1. Pd$_4$CuIn$_3$ in P4/mmm, tetragonal: r2SCAN energy of formation -0.47 eV/atom
2. NaAgPtCl$_6$ in P312, trigonal: r2SCAN energy of formation -0.96 eV/atom
3. potassium hexafluoroantimonate in Fm$\bar{3}$m, cubic: PET-MAD-S 1.6 (machine-learned potential) energy of formation -2.75 eV/atom
4. ordered Sr$_{0.5}$Ca$_{0.5}$WO$_4$ in I$\bar{4}$, tetragonal: r2SCAN+rVV10 energy of formation -2.91 eV/atom
5. Sc4O in Pm-3m: OFR2 energy of formation -1.13 eV/atom
6. Mg$_2$PdSi$_2$ in P4/mbm, tetragonal: r2SCAN+SOC energy of formation -0.36 eV/atom
7. LaGaOS$_2$ in Pbcm, orthorhombic: BEEF-vdW energy of formation -1.98 eV/atom
8. Sr$_2$CaAl in P4/mmm, tetragonal: PBEsol energy of formation -0.05 eV/atom
9. Au$_5$Sn$_2$ in P4/mmm, tetragonal: r2SCAN+SOC energy of formation 0.02 eV/atom
10. SrSi$_4$O$_9$ in P$\bar{6}$c2, hexagonal: r2SCAN+D3(BJ)-ATM (remark: doubtful: it includes the strain energy of another functional's geometry) energy of formation -3.11 eV/atom
11. Zr$_3$NiAuCuAl$_3$ in P$\bar{6}$, hexagonal: vdW-DF2 energy of formation -0.57 eV/atom
12. IrCo$_2$Si$_3$ in P4/mmm, tetragonal: r2SCAN (remark: doubtful: it includes the strain energy of another functional's geometry) energy of formation -0.28 eV/atom